Computed values

Ge dangling bond (backed by two Si and one Ge) with added OH near the interface of SiO2 on relaxed Si0.5Ge0.5(001), 1.4 Å deep in Si0.5Ge0.5, measured from interface 1
functional: HSE06 hybrid DFT
remark: one site in one model; shallow levels aren't counted; a lower structure may be missing; its depth differs with its charge
stable charge across the gap of Si0.5Ge0.5: 0.00 e